Computed values

Calculations on the (010) surface of orthorhombic lithium metatitanate (No. 71) (5.9 Å thick film) with PBEsol+U yield an E_vac − E_CBM of 3.42 eV.

Calculations on the (010) surface of monoclinic ordered PbS₀.₅Te₀.₅ (No. 12) (4.4 Å thick film) with DFT (PBEsol) yield an E_vac − E_CBM of 3.35 eV.

With PBE+D3, we obtain for an atomically thin sheet of rhombohedral BiSbSTe₂ (No. 160) (2 monolayers) (remark: doubtful) an E_vac − E_CBM of 5.47 eV.

With PBEsol+D3(BJ), we obtain for the (100) surface of monoclinic NaAgO₂ (No. 12) (11.2 Å thick film) an E_vac − E_CBM of 4.90 eV.

With rev-vdW-DF2, we obtain for an atomically thin sheet of monoclinic Hf₂ZrS₄Se₂ (No. 12) (2 monolayers) an E_vac − E_CBM of 5.36 eV.

Calculations on the (110) surface of tetragonal ordered Sc₀.₅In₀.₅N (No. 123) (9.1 Å thick film) with HSE06 hybrid DFT yield an E_vac − E_CBM of 3.39 eV.

With r2SCAN meta-GGA, we obtain for Bi substituting for Sb (site 2 of 2) in a sheet of GeSb2Se4 (1 in 8) (remark: doubtful) an E_vac − E_CBM of 5.58 eV.

Calculations on the (010) surface of orthorhombic AlBN₂ (No. 26) (20.1 Å thick film) with DFT (PBE) yield an E_vac − E_CBM of 3.24 eV.

In experiments on SnSe2 (P-3m1), the electron affinity is 5.18 eV (n-type). Calculations on an atomically thin sheet of 1T-stannic selenide (No. 164) (layer number N = 1) with DFT-LDA yield an E_vac − E_CBM of 5.46 eV.

Calculations on the (11-20) surface of ilmenite-type potassium metaantimonate (5.5 Å thick film) with DFT (PBE) yield an E_vac − E_CBM of 3.71 eV.

Calculations on the (11-20) surface of wurtzite magnesium selenide (10.5 Å thick film) with DFT (PBEsol) yield an E_vac − E_CBM of 3.50 eV.

Calculations on an atomically thin sheet of rhombohedral Sb₂SeTe₂ (No. 166) (2 monolayers) with PBE+D3(BJ) yield an E_vac − E_CBM of 4.66 eV.

With rev-vdW-DF2, we obtain for an atomically thin sheet of monoclinic lead(II) metavanadate (No. 12) (2 monolayers) an E_vac − E_CBM of 5.80 eV.

Calculations on the (11-20) surface of trigonal ordered Mg₀.₅Cd₀.₅Se₀.₇₅Te₀.₂₅ (No. 156) (4.4 Å thick film) with DFT (PBE) yield an E_vac − E_CBM of 3.52 eV.

With DFT (PBE), we obtain for the (11-20) surface of trigonal In₃PAs₂ (No. 156) (8.5 Å thick film) an E_vac − E_CBM of 3.88 eV.

With DFT (PBEsol), we obtain for the (100) surface of tetragonal YSc₂InN₄ (No. 139) (4.6 Å thick film) an E_vac − E_CBM of 2.34 eV.

Calculations on a film with its surfaces parallel to the (110) planes of gallium monoarsenide (≈8 Å thick, As → Sb substitution at the outermost As sites) with HSE06@PBE yield an E_vac − E_CBM of 3.64 eV.

With rev-vdW-DF2, we obtain for an atomically thin sheet of monoclinic HfSn₃S₈ (No. 12) (2 monolayers) an E_vac − E_CBM of 5.97 eV.

With HSE06@PBE, we obtain for the (11-20) surface of rhombohedral ordered Hg₀.₅Zn₀.₅S (No. 160) (7.9 Å thick film) an E_vac − E_CBM of 4.23 eV.

Calculations on the (010) surface of orthorhombic ordered Sc₀.₆In₀.₄N (No. 71) (4.5 Å thick film) with r2SCAN meta-GGA yield an E_vac − E_CBM of 2.22 eV.

Calculations on the (11-20) surface of trigonal ordered In₀.₅Ga₀.₅Sb (No. 156) (6.7 Å thick film) with PBE+D3 yield an E_vac − E_CBM of 4.31 eV.

With DFT (PBEsol), we obtain for the (11-20) surface of trigonal BaTlSiH (No. 156) (9.0 Å thick film) an E_vac − E_CBM of 3.34 eV.

When HfO2 (phase not stated) is measured, the electron affinity is 2.5 eV. With DFT (PBE), we obtain for the (100) surface of HfO2 (Pca21) (10.5 Å film) an E_vac − E_CBM of 2.88 eV.

With r2SCAN meta-GGA, we obtain for the (010) surface of cotunnite-type calcium dihydride (No. 62) (5.4 Å thick film) an E_vac − E_CBM of 0.85 eV.

In the lab, SnS2 (P-3m1) shows an electron affinity of 4.16 eV (single crystal, 300 K, slight surface contamination, possible band bending, XPS and IPES). With PBE+D3, we obtain for an atomically thin sheet of 2H-stannic sulfide (No. 164) (2 monolayers) an E_vac − E_CBM of 5.26 eV.

Calculations on the (001) surface of SnGeO4 (I41/a) (8.2 Å film) with HSE06@PBE yield an E_vac − E_CBM of 6.64 eV.

Calculations on a sheet of Bi4SSe5 (Pm) (2 layers) with HSE06@PBE (remark: doubtful) yield an E_vac − E_CBM of 4.83 eV.

Calculations on the (11-20) surface of CuPt-ordered GaAlAs2 (R3m) (8.1 Å film) with HSEsol yield an E_vac − E_CBM of 3.92 eV.

With DFT (PBEsol), we obtain for the (010) surface of monoclinic PbZnS₂ (No. 8) (7.5 Å thick film) (remark: doubtful: the cells may differ in a second way, such as a distortion that only some of them made, so their differences needn't come from the stated change) an E_vac − E_CBM of 3.30 eV.

With DFT (PBE), we obtain for the (110) surface of cubic Ba₂CaMoO₆ (No. 225) (11.8 Å thick film) an E_vac − E_CBM of 2.82 eV.

With DFT (PBEsol), we obtain for the (11-20) surface of In2PAs (R3m) (4.2 Å film) an E_vac − E_CBM of 3.64 eV.

Calculations on the (11-20) surface of CuYOS (R3m) (5.7 Å film) with WC yield an E_vac − E_CBM of 2.39 eV.